First-principles data

At the r2SCAN ΔSCF level, an O atom (neighbours Zn at 1.85 Å (which has 3 O), Ga at 1.90 Å (4 O), In at 2.12 Å (3 O); 2.68 Å from the defect) at an O vacancy (charge 0; the missing O was bonded to 2 In and 1 Zn; nearest metals In at 2.1 Å, In at 2.2 Å, Zn at 2.5 Å, Zn at 2.8 Å and Zn at 3.6 Å) in amorphous InGaZnO4 of low density (4.75 g/cm³) (remark: not checked against measurements; a learned potential made the glass) shows a core-level O 1s binding-energy shift (relative to its element's mean in the defect-free film) of 0.34 eV.
At the LAK ΔSCF on r2SCAN geometries level, an O atom (of a hydroxyl; neighbours Zn at 2.10 Å (which has 4 O), In at 2.28 Å (5 O), In at 2.36 Å (6 O); H at 0.998 Å; 1.0 Å from the defect) at interstitial H (charge +1; as a hydroxyl; nearest metals Zn at 2.5 Å, In at 2.6 Å, In at 2.7 Å, In at 3.1 Å and Ga at 3.2 Å) in amorphous In-Ga-Zn oxide (In:Ga:Zn = 5:1:6) (remark: a learned potential made the glass; without the cell's charged background, about 0.2 eV higher per unit of positive charge) shows a core-level O 1s binding-energy shift (relative to its element's mean in the defect-free film) of 1.29 eV.
At the PBEsol ΔSCF on r2SCAN geometries level, an O atom (bonded to 4 Hf at 2.19 to 2.32 Å; 3.4 Å from the defect's centre; 4.9 Å into the amorphous HfO2 from the electrode's outer plane) at N on O's site (2.1 Å into the amorphous HfO2 from the electrode's outer plane) in a stack of amorphous HfO2 between TiN(001) electrodes with 5.2 more O per nm² (remark: atoms' shifts narrowly missed their lab check; one small model of the interface; the stack has a lower, rebuilt form; the shift's zero is unsure by a few tenths of an eV) shows a core-level O 1s binding-energy shift (relative to the mean line 3 to 5.5 Å from the metal in the amorphous HfO2 without the defect) of 0.04 eV, an initial-state part of the O 1s shift (relative to the mean line 3 to 5.5 Å from the metal in the amorphous HfO2 without the defect) of 0.10 eV and a final-state (screening) part of the O 1s shift (relative to the mean line 3 to 5.5 Å from the metal in the amorphous HfO2 without the defect) of -0.06 eV.
At the HSE06 ΔSCF on r2SCAN geometries level, an O atom (neighbours Ga at 1.78 Å (which has 4 O), Ga at 1.91 Å (5 O), In at 2.15 Å (6 O)) in non-crystalline In–Ga–Zn oxide with [In]:[Ga]:[Zn] = 2:1:2 (defect-free, quenched sample 4) (remark: not checked against measurements; a learned potential made the glass) shows a core-level O 1s binding-energy shift (relative to its element's mean in the defect-free film) of -0.12 eV.